Computed values

[PBEsol, with HSE06's band energies] ordered BeSnAs1.5P0.5 in C2: electron momentum scattering time = 63 fs, μ_n from full matrix elements, maximum over axes = 450 cm² V⁻¹ s⁻¹, magnitude of the Seebeck coefficient at an electron concentration of 10¹⁸ cm⁻³ in that model = 400 μV/K, DOS effective mass m*_d of electrons with HSE06 band energies = 0.70 m₀, hole momentum relaxation time = 150 fs, hole mobility along the highest-mobility axis (full matrix elements) = 1200 cm² V⁻¹ s⁻¹